Cu self-diffusion along the Σ7 (111) twist grain boundary in fcc Cu
functional: RPBE
remark: the same calculation in r2SCAN missed its lab check
migration barrier of the Cu vacancy (along [3-2-1]): 0.58 eV
migration barrier of the Cu vacancy (along [14-5]): 0.58 eV
migration barrier of the Cu self-interstitial (along [3-2-1]): 0.13 eV
migration barrier of the Cu self-interstitial (along [14-5]): 0.13 eV